Computed values

* Fe13Tc3 (Amm2, orthorhombic): r²SCAN B0 196 GPa
* HfPt6Sn (P4/mmm): r²SCAN ρ 18.79 g/cc, decomposition energy (negative if stable) -1 meV atom⁻¹, energy of cohesion 6.25 eV atom⁻¹, N(EF) 0.23 per eV per atom
* Mg32C15As (Im-3m): r2SCANh atomic volume 14 Å^3/atom
* AlGaNb4C2 (P-6m2, hexagonal), V(Ga)^0 defect: r²SCAN change in net spin moment caused by a single vacancy 0.00 μ_B
* wurtsalt ZnZrN2 (P3m1): HSE06 with spin-orbit coupling where it matters, averaged at 300 K, over all directions direction-averaged hole mass from HSE06 0.67 m_e
* MgP2 (C2/c, monoclinic): HSE theoretical energy band gap 1.4 eV
* Sn3AlLa3 (Cmcm, orthorhombic): r²SCAN ρ 6.23 g/cc, decomposition energy (negative if stable) 91 meV atom⁻¹, energy of cohesion 4.32 eV atom⁻¹, N(EF) 0.55 per eV per atom
* InZn2AgTe4 (I-42m, tetragonal): HSEsol atomic volume 30 Å^3/atom
* Ca2Sb2O7 (Imma, orthorhombic): r²SCAN rigidity modulus 96 GPa, Young's modulus (Y) 240 GPa
* In4GeSe4 (Pa-3), interstitial Cu: the study of a defect (r2SCAN, against HSE06's band edges) defect formation energy at mid-gap under the most favorable growth conditions 0.43 eV, ΔEf of the interstitial (EF at mid-gap, μ of the pure element) 0.43 eV
* Pd4GeSi (Pnma), (001) surface: r²SCAN E_surf 1.4 J/m²
* ZnCo3Fe8O16 (P-4m2): r²SCAN B0 179 GPa